Calculated properties

Formula & Space group & Theory & net magnetization [μB/atom] \\
\hline
TlCdVCl6 & C2/c, #15 & r2SCAN+U+rVV10 & 0.00 \\
RbCuCl3 & C2/c, #15 & r2SCAN+U+rVV10 & 0.00 \\
Cd3MnSe4 & P-43m & r2SCAN+rVV10 & 0.00 \\
RbScPuCl6 & P-31c, #163 & r2SCAN+U & 0.67 \\
LiMnIO6 & P312, #149 & r2SCAN & 0.00 \\
Eu4Re6O19 & I23, #197 & r2SCAN & 0.89 \\
Zr6FeSb2 & P-62m & r2SCAN & 0.00 \\
BaSrMnS3 & Cmcm & r2SCAN+rVV10 & 0.00 \\
PbRuF6 & P-1, #2 & r2SCAN & 0.25 \\
Cs3Sr2CeSe6 & C2/m, #12 & r2SCAN+rVV10 & 0.08 \\
Nb2Ni3Ge & P6_3/mmc, #194 & r2SCAN & 0.52 \\
NaTlCe2Te4 & P2/m, #10 & r2SCAN+rVV10 & 0.25 \\